First-principles data

compound	space group	case	method	Os isomer shift relative to a ¹⁸⁹Ir source [mm/s]
orthorhombic rubidium uranium osmium oxide RbUOsO6	Imma, orthorhombic	189Os Mössbauer effect	r2SCAN meta-GGA	-0.22
LaNb2Os2	I4/mmm	189Os Mössbauer spectrum	r2SCAN meta-GGA	-2.44
monoclinic sodium calcium osmium chloride Na2CaOsCl8	P2/m, monoclinic	189Os Mössbauer effect	r2SCAN+rVV10	1.08
Ca3OsN3	P63/m	189Os Mössbauer spectrum	r2SCAN meta-GGA	-2.08